DFT results

With r2SCAN+rVV10, we obtain for the etch step (*Ge)3GeCl + NH3(g) → (*Ge)3Ge(NH2) + HCl(g) (NH3 replacing Cl) on Ge(111) surface with each topmost Ge atom bonded to one Cl atom (simulation cell of 1.25 nm²) (remark: its k-points omit Γ, so the gap may be too wide) a slab valence band maximum (VBM) including surface states, relative to vacuum, before reaction of -6.27 eV and a lowest unoccupied level of the slab relative to the vacuum level before reaction of -4.91 eV.
With HSE06 hybrid DFT, we obtain for the H–N complex (H_i–N_i) in baddeleyite-type hafnia (net magnetization 1 μB (q = +3), 0 μB (q = +2), metastable geometry for q = +2) (remark: the pair isn't bound at some charges; other motions may carry the capture; such barriers missed their lab check, and real ones can be far lower) an E_b (Marcus), electron capture, q = +3 of 0.49 eV.
Calculations on Y_Hf in the TiN(001)–m-HfO2(010)–TiN(001) capacitor stack (2.8 Å from the electrode's outermost atomic layer at interface 1, bonded to 7 O, 9.4×10¹³ cm⁻²) with LAK (remark: one site in one model; not checked against measurements) yield a formation energy at the electrode's Fermi level (against hcp Y and hcp Hf) of -0.88 eV.
With r2SCAN+rVV10, we obtain for SiH4 adsorbate on hydroxylated hexagonal wurtzite ZnO(10-10) with surface densities of 3.0 nm⁻² terminal OH, 3.0 nm⁻² bridging OH and 3.0 nm⁻² H2O (associative (non-dissociative) adsorption at 0.75 nm⁻²) (remark: not checked against measurements) an E_ads (negative for stable adsorption) of -0.32 eV.